When an isolated sheet of PtS2 in P6_3mc (2 ML) is calculated with LDA (remark: doubtful), the ionization energy is 5.9 eV.
When La2Pd4Zn3In in P-4m2 is calculated with OFR2, the D(E) averaged from about 0.4 eV below to about 0.4 eV above EF is 0.617 states/eV per atom.